Computed values

[ωB97M-V/C-PCM//B3LYP-D4] aqueous reaction Si(NH2)2F-NHSiH3 + OH⁻ (Si–N scission, SiN_x cluster model), no further explicit waters, etchant at 1 mol/L, associative path (remark: this method missed its lab check; the change with temperature is unreliable; with so few waters the separated reactants lie too high, so the etchant seems too reactive; ωB97M-V's Si-N barriers are far below those from measured etch rates): per-bond log10 TST rate (rate in s⁻¹) for 1 M etchant at T = 80 °C = 2.2
[r2SCAN+rVV10//rev-vdW-DF2] an adlayer of atomic H on Ni-terminated δ-Ni2Si(100) (axes b < a < c), 1.05 nm² cell (remark: not checked against measurements; at best metastable in rev-vdW-DF2): E_form per adsorbate (mean, 15.3 nm⁻², H2(g) reference) = -0.19 eV
[ωB97M-V//ωB97X-D3(BJ)] the gas-phase dissociation CFClBr2⁻ → CFClBr + Br⁻ (remark: not checked against measurements): energy of dissociation at 0 K = 0.52 eV
[HSE06 + one-dimensional multiphonon theory] β-Si3N4, substitutional cadmium impurity at the silicon site, M_tot = 2 μ_B at q = 0, M_tot = 1 μ_B at q = -1 (remark: the spin is unsure; from an extrapolated curve; near or past the s-wave limit, so it only shows fast capture; such values missed their lab check badly, and real capture can be far faster): direct nonradiative multiphonon hole capture cross section at T = 300 K, initial charge state -1 = 1.4e-12 cm², direct nonradiative multiphonon hole capture cross section at T = 150 K, initial charge state -1 = 2.8e-12 cm², direct nonradiative multiphonon hole capture cross section at T = 450 K, initial charge state -1 = 9.7e-13 cm², direct multiphonon rate coefficient for hole capture at T = 300 K into the defect with initial charge q = -1 = 1.6e-05 cm³/s, activation energy of the hole capture cross section near 300 K for charge state -1 = -0.02 eV
[r2SCAN on HSE06 geometries] Si-I, carbon–vacancy pair, +1 charge state, S = 1/2, near-C3v symmetry (remark: sensitive to the k-mesh): summed spin population Σρ(C) = 0.51 electrons, summed spin population Σρ(Si) = 0.49 electrons
[r2SCAN-D4/SMD//B3LYP-D4] Si–N scission by OH⁻(aq) at Si(OH)2-NH in cyclo-Si(OH)2NH(SiH2NH)3 (Si3N4 cluster model), 3 additional explicit water molecules, 1 M etchant, associative mechanism (remark: this method missed its lab check): free energy of the pre-reaction complex with respect to the isolated reactants at 25 °C = -13.8 kJ/mol, ΔG‡(TS1) vs. separated reactants (Si–O formation + H transfer, 25 °C) = 42.6 kJ/mol, G(first intermediate, adduct) − G(separated reactants) at 25 °C = 7.5 kJ/mol, free energy of intermediate 2 (an adduct) with respect to the isolated reactants at 25 °C = 52.1 kJ/mol, relative free energy of the product complex (PC) at 25 °C, with the sum of the isolated reactants set to zero = -38.8 kJ/mol
[RPBE//r2SCAN+rVV10] otherwise clean Ge(001)-2×1, reaction Br* + H* → HBr(g) (recombinative desorption) at neighbouring atoms of two dimers in one row (Ge-Br and Ge-H), 2.56 nm² cell (remark: r2SCAN+rVV10 missed its lab check on barriers; no saddle was found): activation energy barrier (Ea) = 1.29 eV
[r2SCAN+rVV10] Tb-substituted m-phase HfO2 (P21/c) with a Tb cation fraction of 12.5% and a compensating O-vacancy fraction of 3.12%, zero stress, one Hf28Tb4O62 special quasirandom structure (SQS): mean net Bader charge of Tb = 2.20 e, mean net Bader charge of Hf = 2.71 e, mean net Bader charge of O = -1.37 e
[ωB97X-D3(BJ)] gaseous Ta(NtBu)Br3, name: tribromo(tert-butylimido)tantalum: Hirshfeld charge of the tantalum atom = 0.53 e, Hirshfeld (stockholder) charge of the t-BuN moiety = -0.14 e, charge on each bromine atom by Hirshfeld partitioning = -0.13 e
[rev-vdW-DF2] dissociation of adsorbed Ir(CH2CHCHCH2) into adsorbed Ir(CH2CHCCH2) and H on Ir(211) (remark: this method puts whole depositions too far uphill): surface reaction energy ΔE, each adsorbate in its own cell = 0.11 eV
[LAK on r2SCAN geometries] a-InGaZnO (In:Ga:Zn = 1:3:6), O atom (bonded to 1 Ga and 2 Zn; 1.78 Å from the defect) at interstitial H (charge +1; as a hydroxyl; nearest metals Zn at 2.4 Å, Zn at 2.5 Å, Zn at 2.5 Å, Zn at 2.6 Å and Ga at 2.8 Å) (remark: such values missed their lab check; a learned potential made the glass): electric quadrupole coupling constant C_Q of the O-17 nucleus = -3.40 MHz
[ωB97M-V//ωB97X-D3(BJ)] dissociative (e,2e) ionization of gas-phase Se(SH) to SH⁺ and neutral Se (remark: not checked against measurements): 0 K thermochemical threshold energy = 13.07 eV
[LAK on r2SCAN geometries] low-density amorphous InGaZnO4 (5.24 g/cm³), O atom (bonded to 2 Ga and 1 Zn; 2.74 Å from the defect) at interstitial H (charge -1; as H on metal; nearest metals In at 1.7 Å, Ga at 2.7 Å, Zn at 3.0 Å, Zn at 3.3 Å and Ga at 3.5 Å) (remark: such values missed their lab check; a learned potential made the glass; usually not the lowest form at this charge): electric quadrupole coupling constant C_Q of the O-17 nucleus = 5.24 MHz
[G0W0@r2SCAN + r2SCAN relaxation energies] polar orthorhombic HfO2 [Pca2_1, no. 29], molybdenum interstitial defect (remark: a lower state may be missing; less sure for a partly filled d or f shell; an unsure finite-size correction; the host's gap may be too narrow; not converged with the cell's size; not checked against measurements): (+6/+5) defect level above the top of the valence band = 0.96 eV
[ωB97M-V//r2SCAN+rVV10] acetic acid adsorbed on GaN(0001), with NH2 on three in four of the top Ga atoms and NH3 on the rest, coverage 0.95 per nm², reacted: split into C2H3O2 (unbound) and H (on N), 1 O-H bond opened (remark: not checked against measurements; the slab has an unscreened polarization field; other products may be lower): reactive adsorption energy E_ads vs. gas-phase adsorbate (more negative = stronger binding) = -0.71 eV
[PBEsol ΔSCF on r2SCAN+rVV10 geometries] hydroxyl-covered monoclinic ZrO2(-111) with a bridging OH density of 4.5 × 10¹⁴ cm⁻², surface Zr atom (bonded to 6 O, and to N of the adsorbate; 1.5 Å below the adsorbate-free surface's top heavy atom) beside reacted Hf(NEtMe)4 (turned into C12H33HfN4 (with H from the slab, on O and Zr)), adsorption density 0.75 nm⁻² (remark: its lab check passed, but had no case like this; its calibration, in a metal, may not carry over; other products may be lower; less sure for a transition metal in a compound): EB(Zr 3d5/2) (adsorbate-free surface E_vac = 0, calibrated to one experimental line) = 185.88 eV
[PBEsol + Landauer transport] B20 CoSi(001) homojunction at an interfacial O coverage of 2.6 atoms nm⁻², stacking from bottom to top, close-packed rows parallel (remark: the same calculation in r2SCAN missed its lab check on sharp joins of pure metals; an idealized interface; may not be converged; sensitive to the cell, as the crystal has few channels; its magnetic state is unsure): spin-up channel area-specific resistance = 38.4 fΩ m², specific resistance of the spin-down channel = 42.7 fΩ m²
[RPBE//rev-vdW-DF2] the reaction Al(CH2CHCH2)Cl* → Al(CH2CHCH2)* + Cl* on Al/Rh-terminated RhAl(110) (remark: this method puts whole depositions too far uphill): surface reaction energy ΔE, each adsorbate in its own cell = 0.41 eV
[rev-vdW-DF2] Ru(MeCp) adsorbed on Ru(0001) (remark: this method missed its lab check): formation energy (reference species: Ru(s), CH4(g), H2(g)) = 5.32 eV
[r2SCAN+rVV10] Cu(100) with 3.9 Br per nm² on its terrace, etch step *CuBr + *Br → CuBr2(g) (the Cu is an adatom, and takes Br from the terrace), 1.01 nm² cell (remark: not checked against measurements): forward activation energy = 0.03 eV, reverse reaction barrier with the products still adsorbed = 0.13 eV
[ωB97X-D3(BJ)] gaseous Pt(CO)⁻, doublet, anion of: carbonylplatinum: Pt–C interatomic distance = 1.796 angstrom
[PBE0-D3(BJ)] gaseous RhCl3 (remark: a ground state's spin is unsure): total dipole moment = 1.58 D, HOMO energy (E_HOMO) = -8.13 eV, theoretical ΔE_HOMO-LUMO = 3.37 eV, zero-point energy, E_ZPE = 9.2 kJ/mol, S° at 298 K = 338 J/(mol K)
[HSE06] zinc-blende SiGe, germanium self-interstitial, ordered alloy, lowest-energy configuration for each charge state (remark: the same atoms are lower as another defect; not checked against measurements): (+2/0) defect level above the top of the valence band = 0.47 eV, linear pressure coefficient of ε(+2/0) − E_VBM = -7 meV/GPa, linear pressure coefficient of E_CBM − ε(+2/0) = -10 meV/GPa
[r2SCAN with HSE06 band edges] rutile SnO2, gold interstitial defect (remark: a lower state may be missing; spin-orbit coupling matters here, and is left out; less sure for a partly filled d or f shell; the host's gap may be too narrow): (+2/+1) defect level above the top of the valence band = 1.61 eV, (+2/+1) defect level below the bottom of the conduction band = 1.24 eV